First-principles data

| Crystal | System | Method | Remark | Bader charge on the reacting Ge in the TS [e] | Bader charge on the reacting O in the TS [e] | Bader charge on the reacting F in the TS [e] | Bader charge on the reacting H in the TS [e] |
|---|---|---|---|---|---|---|---|
| clean rutile GeO<sub>2</sub>(110) surface | etch step *GeF + HF(g) → *GeF-F + H (on 1 O) (HF splitting its H-F bond; once the site has reacted with 1 HF), simulation box with 1.07 nm² in-plane area | r2SCAN+rVV10 | other bonds change too; sensitive to the slab's thickness; charges from the smooth valence density | 2.56 | -1.24 | -0.78 | 0.74 |